Calculated properties

At the r2SCAN level, NaCd₂InTe₄(001) (I4̄2m, tetragonal) shows a surface energy of 0.30 J/m2.
At the r2SCAN level, Na₂NdP₅O₁₅(001) (Cc, monoclinic) (remark: may be polar) shows a surface energy of 1.39 J/m2.
At the r2SCAN+D4 level, Nb₃Te₂(001) (I4/mmm, tetragonal) shows a surface energy of 0.18 J/m2.
At the r2SCAN level, CrAl₇(201) (Cmmm, orthorhombic) shows a surface energy of 1.12 J/m2.
According to r2SCAN, the (11-23) surface of Sc3IrO6 (R-3) (remark: may be polar) has a surface energy of 1.59 J/m2.
At the r2SCAN+rVV10 level, the (11-20) surface of GeSb3Se6 (R3) shows a surface energy of 0.29 J/m2.
According to r2SCAN, Y₃InS₆(021) (Cmc2₁, orthorhombic) has a surface energy of 0.65 J/m2.
According to r2SCAN, NaIrP(001) (P4/nmm, tetragonal) has a surface energy of 0.28 J/m2.
According to r2SCAN, Ti₁₀Ga₃As₃(112̄2) (P6̄2m, hexagonal) has a surface energy of 1.87 J/m2.
According to r2SCAN, Ho₄RhTl(311) (F4̄3m, cubic) has a surface energy of 1.24 J/m2.
At the r2SCAN level, the (102) surface of YCuSb2 (P4/nmm) shows a surface energy of 0.70 J/m2.
According to r2SCAN+rVV10, Al₂TeSe₂(100) (I4₁md, tetragonal) has a surface energy of 0.69 J/m2.
At the r2SCAN level, Cu3Au-type VPt₃(221) shows a surface energy of 2.17 J/m2.
At the r2SCAN level, Ag₂CdSnTe₄(103) (I4̄, tetragonal) shows a surface energy of 0.33 J/m2.
According to r2SCAN+rVV10, AgMg₂GaTe₄(101) (I4̄2m, tetragonal) has a surface energy of 0.51 J/m2.
According to r2SCAN, the (150) surface of YPtIn4 (Cmcm) has a surface energy of 0.85 J/m2.
At the r2SCAN level, PrMo₂Si₂C(103) (P4/mmm, tetragonal) shows a surface energy of 1.84 J/m2.
At the r2SCAN+rVV10 level, the (21-30) surface of Cs6PbSe4 (P63mc) shows a surface energy of 0.27 J/m2.
According to r2SCAN, Ta₂Ge(101) (Pnma, orthorhombic) has a surface energy of 2.26 J/m2.
At the r2SCAN level, zinc-blende Sn₀.₅Ge₀.₅(210) shows a surface energy of 0.87 J/m2.
At the r2SCAN+rVV10 level, the (11-1) surface of RhSnS (P21/c) (remark: may be polar) shows a surface energy of 1.38 J/m2.
At the r2SCAN level, ZnGaAlO₄(110) (Imma, orthorhombic) shows a surface energy of 1.50 J/m2.
At the r2SCAN level, TbNb₆Sn₆(101̄0) (P6/mmm, hexagonal) shows a surface energy of 1.68 J/m2.
At the r2SCAN level, the (150) surface of Sr2AuN (Cmcm) shows a surface energy of 0.56 J/m2.
According to r2SCAN+rVV10, Ga₂GeS(211) (I4̄2d, tetragonal) has a surface energy of 0.84 J/m2.
According to r2SCAN, SrPtIn₄(112) (Cmcm, orthorhombic) has a surface energy of 0.73 J/m2.
According to r2SCAN+rVV10, AgCuZrTe₃(201̄) (C2/m, monoclinic) has a surface energy of 0.28 J/m2.
According to r2SCAN, BaPd₂Sb₂(100) (P4/nmm, tetragonal) has a surface energy of 0.66 J/m2.
At the r2SCAN level, Sc₂Ni₂Zn(121) (P4/m, tetragonal) (no spin) (remark: perhaps lowered by a distortion) shows a surface energy of 1.46 J/m2.
At the r2SCAN+rVV10 level, Ag₂Se₃(010) (Fdd2, orthorhombic) shows a surface energy of 0.35 J/m2.
According to r2SCAN, Ba₂CdAs₂(130) (Cmc2₁, orthorhombic) has a surface energy of 0.56 J/m2.
According to r2SCAN, ZnSnAsP(110) (I2₁2₁2₁, orthorhombic) has a surface energy of 0.74 J/m2.